DFT results

At the PBEsol on HSE06 geometries level, a Ge dangling bond (backed by three Ge) (charge -1; 0.5 Å into the Ge from the interface; nearest its centre are Ge at 0.0 Å, Ge at 2.5 Å and Ge at 2.5 Å) in a stack of GeO₂ film on the Ge(110) substrate (remark: atoms' shifts narrowly missed their lab check; one small model of the interface) shows an initial-state Ge 2p binding energy shift due to the defect, for a single atom 0.0 Å from the defect centre of -0.78 eV, an initial-state contribution to the defect-induced Ge 2p binding-energy shift ΔEB, averaged over 3 atoms at a distance of 2.5 Å from the defect center of -0.44 eV, an initial-state O 1s binding energy shift due to the defect, for a single atom 3.2 Å from the defect centre of -0.25 eV, an initial-state contribution to the defect-induced O 1s binding-energy shift ΔEB, averaged over 2 atoms at a distance of 3.4 Å from the defect center of -0.35 eV, an initial-state O 1s binding energy shift due to the defect, for a single atom 3.6 Å from the defect centre of -0.24 eV and an initial-state Ge 2p binding energy shift due to the defect, for a single atom 3.7 Å from the defect centre of -0.25 eV.
At the PBEsol on HSE06 geometries level, a Ge dangling bond (backed by three Si) (charge -1; 0.4 Å into the Si0.75Ge0.25 from the interface; nearest its centre are Ge at 0.0 Å, Si at 2.4 Å and Si at 2.4 Å) in a stack of SiO₂ on unstrained Si₀.₇₅Ge₀.₂₅(001) (remark: atoms' shifts narrowly missed their lab check; one small model of the interface; the alloy is an ordered stand-in) shows an initial-state Ge 2p binding energy shift due to the defect, for a single atom 0.0 Å from the defect centre of -1.24 eV, an initial-state contribution to the defect-induced Si 2p binding-energy shift ΔEB of an individual atom 2.4 Å from the defect center (algebraically lower of 2 distinct shifts at that distance) of -0.66 eV, a defect-induced Si 2p core-level binding energy shift (initial-state approximation, single atom at 2.4 Å from the defect centre, higher-valued of 2 groups there) of -0.59 eV, an initial-state Si 2p binding energy shift due to the defect, for a single atom 2.5 Å from the defect centre of -0.54 eV, an initial-state O 1s binding energy shift due to the defect, for a single atom 3.2 Å from the defect centre of -0.38 eV and an initial-state O 1s binding energy shift due to the defect, for a single atom 3.3 Å from the defect centre of -0.53 eV.